Calculated properties

With DD-r2SCAN + one-dimensional multiphonon theory with HSE06 coupling, we obtain for substitutional gallium on the magnesium site (Ga$_{\mathrm{Mg}}$) in B1 MgO (total magnetic moment 1 μB for q = 0 and 0 μB for q = -1) (remark: one charge is never the lowest (negative U); from an extrapolated curve; near or past the s-wave limit, so it only shows fast capture; such values missed their lab check badly, and real capture can be far faster) a σ$_{n}$ (direct multiphonon, 300 K, q = 0) of 1.5e-13 cm². With DD-r2SCAN + one-dimensional multiphonon theory with HSE06 coupling, we obtain for a vacancy–calcium defect pair (Va$_{\mathrm{N}}$–Ca$_{\mathrm{Al}}$) in wurtzite AlN in P6$_{3}$mc, #186 (total magnetic moment 0 μB for q = +2 and 1 μB for q = +1) (remark: such values missed their lab check badly, and real capture can be far faster) a hole capture cross-section σ$_{p}$ at 300 K via direct multiphonon emission, defect charge q = +1 before capture of 2.1e-20 cm². Calculations on a vacancy–nitrogen defect pair (Va$_{\mathrm{As}}$–N$_{\mathrm{As}}$) in zincblende GaAs (total magnetic moment 0 μB for q = +1 and 1 μB for q = 0) with HISS + one-dimensional multiphonon theory with HSE06 coupling (remark: one charge is never the lowest (negative U); from an extrapolated curve; such values missed their lab check badly, and real capture can be far faster) yield a σ$_{n}$ (direct multiphonon, 300 K, q = +1) of 2.4e-13 cm². Calculations on a magnesium–beryllium defect pair (Mg$_{\mathrm{Ga}}$–Be$_{\mathrm{Ga}}$) in wurtzite GaN (total magnetic moment 1 μB for q = +1 and 0 μB for q = 0) with DD-r2SCAN + one-dimensional multiphonon theory with HSE06 coupling (remark: one charge is never the lowest (negative U); the spin is unsure; other routes probably dominate; such values missed their lab check badly, and real capture can be far faster) yield a σ$_{n}$ (direct multiphonon, 300 K, q = +1) of 9.1e-22 cm². Calculations on a carbon–magnesium defect pair (C$_{\mathrm{i}}$–Mg$_{\mathrm{Si}}$) in 4H-SiC (k-type Si site, M = 1 μB (q = +1), M = 0 μB (q = 0), metastable structure at q = 0) with HSE06 + one-dimensional multiphonon theory (remark: it has rearranged away from the named sites; from an extrapolated curve; such values missed their lab check badly, and real capture can be far faster) yield a hole capture cross-section σ$_{p}$ at 300 K via direct multiphonon emission, defect charge q = 0 before capture of 6.8e-16 cm², a hole capture cross-section σ$_{p}$ at 150 K via direct multiphonon emission, defect charge q = 0 before capture of 7.9e-16 cm², a hole capture cross-section σ$_{p}$ at 450 K via direct multiphonon emission, defect charge q = 0 before capture of 6.7e-16 cm², a nonradiative hole capture coefficient at 300 K, direct multiphonon emission, for a centre initially in charge state 0 of 6.2e-09 cm³/s and an apparent activation energy E$_{σ}$ for hole capture at charge 0, from the cross-section near 300 K of 0.00 eV. With DD-r2SCAN + one-dimensional multiphonon theory with HSE06 coupling, we obtain for interstitial N in HfZrO4 in Pc (net spin 1 μB at charge +4 and 0 μB at charge +3, in a metastable form at charge +4) (remark: one charge is never the lowest (negative U); the host also self-traps holes; from an extrapolated curve; the repulsion is overstated; such values missed their lab check badly, and real capture can be far faster) a hole capture cross-section σ$_{p}$ at 300 K via direct multiphonon emission, defect charge q = +3 before capture of 3.2e-20 cm². Calculations on a hydrogen–vacancy defect pair (H$_{\mathrm{i}}$–Va$_{\mathrm{Ga}}$) in β-Ga$_{2}$O$_{3}$ in C2/m, #12 (4-coordinate Ga site, mean Ga–O bond length 1.84 Å, spin-only moments 2 μB (charge 0) and 1 μB (charge -1), charge 0 in a higher-lying local minimum) with HSE06 + one-dimensional multiphonon theory (remark: one charge is never the lowest (negative U); the spin is unsure; the carrier changes its orbital on the way; the host also self-traps holes; from an extrapolated curve; near or past the s-wave limit, so it only shows fast capture; such values missed their lab check badly, and real capture can be far faster) yield a hole capture cross-section σ$_{p}$ at 300 K via direct multiphonon emission, defect charge q = -1 before capture of 7e-14 cm², a hole capture cross-section σ$_{p}$ at 150 K via direct multiphonon emission, defect charge q = -1 before capture of 1.6e-13 cm², a hole capture cross-section σ$_{p}$ at 450 K via direct multiphonon emission, defect charge q = -1 before capture of 4.1e-14 cm², a nonradiative hole capture coefficient at 300 K, direct multiphonon emission, for a centre initially in charge state -1 of 4.2e-07 cm³/s and an apparent activation energy E$_{σ}$ for hole capture at charge -1, from the cross-section near 300 K of -0.03 eV. With r2SCAN + one-dimensional multiphonon theory with HSE06 coupling, we obtain for Os on Zn's site in wurtzite ZnO in P63mc (net spin 2 μB at charge +2 and 3 μB at charge +1, in a metastable form at charge +2) (remark: a lower electronic state was found; the spin is unsure; from an extrapolated curve; other routes probably dominate; such values missed their lab check badly, and real capture can be far faster) a σ$_{n}$ (direct multiphonon, 300 K, q = +2) of 3.8e-17 cm².